Simulation summary

crystal & symmetry & system & method & remark & result \\
\hline
ordered Ga$_{0.75}$Al$_{0.25}$P & P$\bar{4}$3m & oxygen-for-phosphorus substitution, ordered alloy & DD-RSH-CAM & this method missed its lab check & most positive stable charge state 1 e; lowest stable charge state -1 e \\
ordered Ga$_{0.875}$Al$_{0.125}$As & F$\bar{4}$3m & carbon interstitial, ordered alloy & r2SCAN with HSE06 band edges & a lower state may be missing & most positive stable charge state 1 e; lowest stable charge state -1 e \\
zinc-blende InP & F-43m & interstitial N & HSE06 hybrid DFT & a lower state may be missing; a charge may not be stable; this method missed its lab check & most positive stable charge state 2 e \\
ordered Ga$_{0.125}$Al$_{0.875}$N & Cm & iridium-for-gallium substitution, ordered alloy & r2SCAN with HSE06 band edges & - & most positive stable charge state 2 e \\
ordered ZnSe$_{0.25}$S$_{0.75}$ & P$\bar{4}$3m & carbon-for-zinc substitution, ordered alloy & r2SCAN with HSE06 band edges & - & most positive stable charge state 2 e; lowest stable charge state -2 e \\
cristobalite-like GeSe$_{2}$ & I$\bar{4}$2d & lead-for-germanium substitution & DD-RSH-CAM & a charge may not be stable; a further charge may be stable & most positive stable charge state 2 e \\
wurtzite CdS & P6$_{3}$mc & lead-for-cadmium substitution & DD-RSH-CAM & a further charge may be stable & most positive stable charge state 2 e; lowest stable charge state 0.00 e \\
Si$_{2}$CN$_{4}$ & Aea2 & chromium-for-carbon substitution & HSE06 hybrid DFT & a charge may not be stable; a further charge may be stable; this method missed its lab check & most positive stable charge state 2 e \\